Computed values

amorphous indium zinc oxide with an atomic In:Zn ratio of 1:2, Zn atom (bonded to 4 O; to 5 O without the defect; 3.47 Å from the defect) at interstitial H (charge -1; as a hydroxyl; nearest metals Zn at 2.3 Å, Zn at 2.4 Å, In at 2.8 Å, Zn at 3.0 Å and In at 3.0 Å) by HSE06 on r²SCAN geometries (remark: such values missed their lab check; a learned potential made the glass; it may ionize in a larger cell; metals trap two of the electrons, and in HSE06 such forms are almost never as stable as charge +1; the sign means little, as η is near 1) => ⁶⁷Zn quadrupolar coupling constant C_Q 21.3 MHz
amorphous gallium zinc oxide with an atomic Ga:Zn ratio of 1:5, Zn atom (bonded to 4 O; 3.12 Å from the defect) at an O vacancy (charge 0; the missing O was bonded to 2 Ga and 1 Zn; nearest metals Ga at 1.3 Å, Ga at 1.5 Å, Zn at 2.6 Å, Zn at 3.1 Å and Zn at 3.1 Å) by HSE06 on r²SCAN geometries (remark: such values missed their lab check; a learned potential made the glass) => ⁶⁷Zn quadrupolar coupling constant C_Q -20.4 MHz